First-principles data

| Compound | Symmetry | System | Method | Remark | Result |
|---|---|---|---|---|---|
| Hf9Zr3N5F | P-1 | close pair | optB88-vdW | doubtful: it includes the strain energy of another functional's geometry | pair interaction energy E$_{int}$ (negative values indicate attraction) -0.099 eV |
| trigonal IrSb$_{2}$Zr$_{6}$ | P31m | neutral zirconium self-interstitial, supercell size: 27 atoms | r²SCAN+SOC | - | density of states within about 0.4 eV of the Fermi energy 0.690 states/eV per atom |
| BaSrIrAl | Cm | - | r²SCAN | - | compression modulus 25 GPa |
| monoclinic ordered Hf$_{0.5}$Ti$_{0.5}$SeTe | Cm | - | rVV10 | - | density of states within about 0.2 eV of the Fermi energy 0.297 states/eV per atom |
| tetragonal Al$_{2}$Co$_{2}$Ti | I4/mmm | - | GGA-PBEsol | - | a-axis length 2.749 Å; c-axis lattice parameter 17.19 Å |
| orthorhombic Ca$_{2}$Cu$_{4}$LaSi$_{4}$ | Immm | neutral copper vacancy defect (3-fold site), 33-atom cell, chemical potentials of the pure elements | r²SCAN+SOC | doubtful: it includes the strain energy of another functional's geometry | E$_{form}$ 1.2 eV |
| monoclinic AgF$_{4}$Rh | P2$_{1}$/c | neutral fluorine self-interstitial, 24-atom cell, chemical potentials of the pure elements | HSE | doubtful: it includes the strain energy of another functional's geometry | E$_{form}$ 1.2 eV |
| Hf5S3Se5Te2 | P3m1 | neutral Se-on-S antisite (site 3 of 3), 45-atom cell, from the pure elements | HSE06+D3(BJ) | doubtful: it includes the strain energy of another functional's geometry | E$_{form}$ 0.4 eV |
| Au5Sb3 | Pmm2 | - | optB88-vdW | doubtful | density of states within about 0.4 eV of the Fermi energy 0.334 states/eV per atom |
| CoSn4 | I41/acd | (001) surface, 17.3 Å film | HSE | - | calculated band gap 0.0 eV |
| tetragonal Hf$_{2}$NiTa | P4/mmm | (110) surface, 11.0 Å thick | DFT-LDA | doubtful: it includes the strain energy of another functional's geometry | surface energy γ 2.4 J/m² |
| NbGe2 | P3212 | Mg substituting for Ge, 1 in 18 | GGA-PBEsol | - | substitutional energy 0.7 eV |
| Mg4Pt2PdAu | R-3m | neutral Au vacancy, 32-atom cell, from the pure elements | GGA-PBEsol | - | E$_{form}$ 1.0 eV |
| tetragonal CoHfPt$_{2}$ | I4/mmm | (100) surface, 5.8 Å thick | HSE | doubtful: it includes the strain energy of another functional's geometry | surface energy γ 2.4 J/m² |
| FePdP | P4/nmm | - | DFT-LDA | - | density of states within about 0.2 eV of the Fermi energy 0.921 states/eV per atom |
| orthorhombic CPZr$_{3}$ | Cmcm | (100) surface, 6.9 Å thick | BLYP | - | work function 2.4 eV |
| hexagonal AsBa$_{3}$Na$_{3}$Sb$_{2}$ | P-62m | neutral barium on the sodium site, supercell size: 27 atoms | r²SCAN | - | calculated maximum gap around the Fermi energy 1.027 eV; calculated energy separation between the highest filled and lowest empty states 0.000 eV |
| rhombohedral Co$_{2}$La$_{2}$Si | R-3m | - | GGA-PBEsol | - | density of states within about 0.4 eV of the Fermi energy 1.048 states/eV per atom |
| monoclinic ordered Hg$_{0.6}$Zn$_{0.4}$Se | Cm | - | r²SCAN+D3(BJ)-ATM | - | calculated energy separation between the highest filled and lowest empty states 0.000 eV |
| monoclinic Au$_{6}$In$_{2}$Pd | C2/m | (010) surface, 4.1 Å thick | r²SCAN | doubtful: the cells may differ in a second way, such as a distortion that only some of them made, so their differences needn't come from the stated change | work function 4.5 eV |
| orthorhombic CaSe$_{5}$Sn$_{4}$ | Immm | bismuth at the tin position (site 2 of 2), 1 out of 12 | HSE | doubtful: the k-points may have missed a band edge, or a crossing of bands | calculated maximum gap around the Fermi energy 0.472 eV |
| cubic AlCoMn$_{2}$ | F-43m | cadmium at the manganese position (next to 4 Co and 4 Mn), 1 out of 16 | GGA-PBEsol | doubtful | total magnetization of the cell 11 Bohr magnetons; highest spin moment of any atom 2.480 Bohr magnetons |
| orthorhombic CdPb$_{3}$S$_{4}$ | Imm2 | - | HSE | - | calculated direct gap E$_{g}$,dir 1.831 eV |
| tetragonal AgCuGeHgTe$_{4}$ | I-4 | indium at the germanium position, 1 out of 4 | HSE | - | substitutional energy -0.5 eV |